Calculated properties

Ba<sub>2</sub>LiAuO<sub>4</sub> [P4/mmm] by DFT (PBEsol) (remark: without LO-TO splitting) → maximum zone-center phonon frequency (no LO-TO splitting) 580 cm-1
ordered Zr<sub>0.75</sub>Hf<sub>0.25</sub>Al<sub>2</sub> [P3m1] by MACE-MPA-0 (machine-learned potential) (remark: without LO-TO splitting) → maximum zone-center phonon frequency (no LO-TO splitting) 424 cm-1
ordered CdSe<sub>0.4</sub>Te<sub>0.6</sub> [I-4m2] by r2SCAN meta-GGA (remark: without LO-TO splitting) → maximum zone-center phonon frequency (no LO-TO splitting) 179 cm-1
La<sub>2</sub>PtSi<sub>3</sub> [Imm2] by PET-OMAD-S (machine-learned potential) (remark: without LO-TO splitting) → maximum zone-center phonon frequency (no LO-TO splitting) 411 cm-1
AgAuS<sub>2</sub> [C2/m], -1% uniaxial deformation along [100] by HSE06+D3(BJ) (remark: without LO-TO splitting) → maximum zone-center phonon frequency (no LO-TO splitting) 350 cm-1
CuScCl<sub>4</sub> [I-4] by PET-OMAD-S (machine-learned potential) (remark: without LO-TO splitting) → maximum zone-center phonon frequency (no LO-TO splitting) 369 cm-1
ordered Cd<sub>0.2</sub>Zn<sub>0.8</sub>Se<sub>0.8</sub>Te<sub>0.2</sub> [R3m], P = 1.5 GPa by r2SCAN meta-GGA (remark: without LO-TO splitting) → maximum zone-center phonon frequency (no LO-TO splitting) 240 cm-1
SrV<sub>2</sub>PdS<sub>8</sub> [P-3] by LDA+U (remark: without LO-TO splitting) → maximum zone-center phonon frequency (no LO-TO splitting) 528 cm-1